{"formula": "In2GaAlAs4", "sg": "Pmm2", "xc": "GLLB-SC", "mh* (harmonic average over directions) [m0]": 0.131}
{"formula": "rhombohedral AlScBi₂O₆", "sg": "R3m, No. 160", "case": "superlattice with 1/1 periodicity", "xc": "RPBE", "mh* (harmonic average over directions) [m0]": 1.586}
{"formula": "trigonal ordered MoS₀.₅Se₁.₅", "sg": "P3m1, No. 156", "xc": "r2SCAN+rVV10", "mh* (harmonic average over directions) [m0]": 0.832}
{"formula": "rhombohedral AlLu₂LaO₆", "sg": "R3, No. 146", "xc": "r²SCAN", "mh* (harmonic average over directions) [m0]": 2.553}